DFT results

| Compound | Symmetry | Case | Functional | Remark | WF [eV] |
|---|---|---|---|---|---|
| GdGa2 | P6/mmm | (10-11) surface, 10.8 Å film | HSE06 hybrid DFT | - | 4.0 |
| Bi2ZnSc6 | P-62m | (10-10)-oriented surface, 13.5 Å thick film | r²SCAN+D3(BJ)-ATM+SOC | - | 3.4 |
| Ga8Ni6Mg | R-3 | (0001)-oriented surface, 9.6 Å thick film | r²SCAN-L | - | 4.5 |
| IrSiTe | P2_1/c | (001)-oriented surface, 14.5 Å thick film | HSE12s | - | 4.6 |
| Fe2GdB2 | I4/mmm | (101)-oriented surface, 6.7 Å thick film | HSE06 hybrid DFT | - | 4.6 |
| Zn3Ir2Ca3 | Cmcm | (001)-oriented surface, 22.2 Å thick film | HSE06 hybrid DFT | - | 3.7 |
| InAuPt2La3Mg2 | Amm2 | (010)-oriented surface, 19.7 Å thick film | r2SCAN meta-GGA | - | 2.7 |
| InAg2Au | I4/mmm | (100)-oriented surface, 8.2 Å thick film | TM | - | 4.4 |
| NbTe2 | - | In substituting for Nb in a sheet, 1 in 12 | vdW-DF3-opt2 | - | 5.2 |
| Bi4Rh2Mg | R-3m | (10-11)-oriented surface, 3.9 Å thick film | DFT (PBEsol) | - | 4.2 |
| Ag3Au2 | Immm | (001)-oriented surface, 21.5 Å thick film | v2-sregTM | - | 4.1 |
| MnZrGe | - | (001) film, ca. 14 Å thick, in the ordered crystal's own setting, outermost Zr sites occupied by Ta | DFT-LDA | - | 3.8 |
| Ru4MnV5 | P4/mmm | (110)-oriented surface, 8.3 Å thick film | r2SCAN meta-GGA | - | 4.7 |
| CaIrCoSi2 | I-4m2 | (100) surface, 4.0 Å film | PBEsol+SOC | - | 4.2 |
| InRh2Hf2 | P4/mbm | (101)-oriented surface, 10.3 Å thick film | HSEsol | - | 3.7 |
| GaIr2Ti | I4/mmm | (100)-oriented surface, 4.1 Å thick film | DFT (PBEsol) | - | 4.3 |
| Al2GaNiPd2Hf3 | - | (010) film, film thickness ca. 12 Å, Miller–Bravais indices {10-10} in the hexagonal parent, Pt substitution at the outermost Pd positions | MGGAC | - | 4.3 |
| TiMoSe4 | Cm | sheet, 1 layer | r²SCAN+D3(BJ)-ATM | - | 5.8 |
| CuSn2 | Pnma | (100) surface, 5.3 Å film | SG4 | - | 4.1 |
| Al3Ni2Ta | P4/mmm | (110)-oriented surface, 8.1 Å thick film | r2SCAN meta-GGA | - | 4.6 |
| Al5Cu4Rh | - | (110) film, parent-cubic {310} orientation, thickness of about 9 Å, with replacement of the outermost copper by cobalt | HSEsol | doubtful | 4.2 |
| La4YSn3 | I4/mcm | (101) surface, 11.1 Å film | HISS | - | 3.1 |
| BiYLaTe | R3m | (11-20)-oriented surface, 6.7 Å thick film | r²SCAN+SOC | - | 3.2 |
| InAuSb | F-43m | (110)-oriented surface, 11.8 Å thick film | DFT-LDA | - | 4.6 |